We ran GGA-PBEsol on SnSiO4 (space group Cmmm) (+0.75% biaxial strain in the (001) plane) and found that its d_max from Si to its first coordination shell is 1.864 Å and its (001) out-of-plane strain is -0.490 %. When TiSi (titanium monosilicide) (space group Cmmm) (+2.4% biaxial strain in the (100) plane) is calculated with GGA-PBEsol, the d_max from Si to its first coordination shell is 2.867 Å and the (100) out-of-plane strain is -2.434 %. When In2GeSiO7 (space group Cm) (-1% biaxial strain in the (001) plane) is calculated with GGA-PBEsol, the d_max from Si to its first coordination shell is 1.657 Å and the (001) out-of-plane strain is 1.014 %. We ran DFT-LDA on WCrSi4 (space group Cmmm) (+1.6% biaxial strain in the (001) plane) and found that its d_max from Si to its first coordination shell is 2.638 Å and its (001) out-of-plane strain is -0.568 %. When Ge4Si5C5 (space group Cm) (-2.4% uniaxial strain along [100]) is calculated with r²SCAN, the d_max from Si to its first coordination shell is 2.321 Å and the mean transverse normal strain is 0.574 %. We ran GGA-PBEsol on Ti4Si3Ge (space group Pmmm) and found that its d_max from Si to its first coordination shell is 2.862 Å. We ran GGA-PBE on HfCo2PdSi4 (space group Pm) (-0.75% biaxial strain in the (010) plane) and found that its d_max from Si to its first coordination shell is 3.021 Å and its (010) out-of-plane strain is 1.004 %. We ran GGA-PBEsol on Co2PtNiSi4 (space group Pm) (-1% biaxial strain in the (010) plane) and found that its d_max from Si to its first coordination shell is 2.701 Å and its (010) out-of-plane strain is 1.403 %. When Pt4GeSi (space group C2/m) (at 3 GPa) is calculated with GGA-PBEsol, the d_max from Si to its first coordination shell is 2.491 Å and the ΔV/V is -1.359 %. We ran GGA-PBE on K2BaSi4 (space group Ima2) (+0.75% biaxial strain in the (001) plane) and found that its d_max from Si to its first coordination shell is 2.467 Å and its (001) out-of-plane strain is -0.653 %. When Si2N2O (disilicon dinitride oxide) (space group Cmc21) (-1.2% uniaxial strain along [100]) is calculated with DFT-LDA, the d_max from Si to its first coordination shell is 1.724 Å and the mean transverse normal strain is 0.254 %. We ran GGA-PBEsol on orthorhombic TiNiSi (space group Pnma) (+1.5% biaxial strain in the (001) plane) and found that its d_max from Si to its first coordination shell is 2.638 Å and its (001) out-of-plane strain is -1.012 %. We ran r²SCAN on Sn2GeSi7 (space group Imm2) and found that its d_max from Si to its first coordination shell is 2.557 Å. We ran GGA-PBEsol on GeSi3O8 (space group C2/m) (-0.75% biaxial strain in the (100) plane) and found that its d_max from Si to its first coordination shell is 1.847 Å and its (100) out-of-plane strain is 0.755 %. When GeSi2N4 (space group P21/m) (+2.4% uniaxial strain along [001]) is calculated with GGA-PBE, the d_max from Si to its first coordination shell is 1.768 Å and the mean transverse normal strain is -0.663 %. When ZrHfSiO6 (space group P2) (+1.5% uniaxial strain along [010]) is calculated with GGA-PBEsol, the d_max from Si to its first coordination shell is 1.632 Å and the mean transverse normal strain is -0.661 %. We ran r²SCAN on SnGeSi (space group Pmm2) (+1.5% uniaxial strain along [001]) and found that its d_max from Si to its first coordination shell is 2.594 Å and its mean transverse normal strain is -0.405 %. We ran GGA-PBEsol on Sn2SiGeO8 (space group Pmmm) (-1% biaxial strain in the (001) plane) and found that its d_max from Si to its first coordination shell is 1.911 Å and its (001) out-of-plane strain is 0.377 %. We ran GGA-PBE on YRe2SiC (space group Cmcm) (+1% biaxial strain in the (001) plane) and found that its d_max from Si to its first coordination shell is 2.502 Å and its (001) out-of-plane strain is -1.005 %. When SnGe3Si2N8 (space group Pm) (+1.6% biaxial strain in the (001) plane) is calculated with GGA-PBEsol, the d_max from Si to its first coordination shell is 1.824 Å and the (001) out-of-plane strain is -1.085 %.